Calculated properties

When Cl₂FNO (space group P2₁/c, #14) is calculated with r²SCAN+D3(BJ), the mean N-site bond distance (CN = 2) is 1.370 Å.